Calculated properties

formula, symmetry, case, theory, result
CaSe5Zn4, P213, (110) face, r2SCAN+rVV10, ionization potential 5.84 eV
Ga2LiN4P, I-4, (103) face, r2SCAN, surface energy γ 2.16 J/m^2
Ba2IP, R-3m, -, HSE06, theoretical electronic band gap 1.91 eV
B2Ni2VW, Pmn21, "(120) face, no spin", r2SCAN, surface energy γ 3.01 J/m^2